{"formula": "cubic Ba2ZnFeO6", "sg": "Fm-3m, cubic", "xc": "r²SCAN+U", "mean Bader basin volume (Ba) [Å³]": 20.3, "mean Bader basin volume (Zn) [Å³]": 8.4, "mean Bader basin volume (Fe) [Å³]": 6.4, "mean Bader basin volume (O) [Å³]": 11.8}
{"formula": "monoclinic BaNp4O12", "sg": "C2/m, monoclinic", "xc": "r²SCAN+U", "energy above hull [meV/atom]": 92, "density [g/cm³]": 7.00}
{"formula": "Li2PbCdF8", "sg": "Cmmm", "xc": "DFT (r2SCAN)", "electrons per atom (filled shells, F 2p)": 5.7, "band centre from the valence band top (filled shells, F 2p) [eV]": -2.21}
{"formula": "tetragonal La2YMgFe", "sg": "P4/mmm, tetragonal", "xc": "DFT (r2SCAN)", "energy of formation [eV/atom]": 0.14}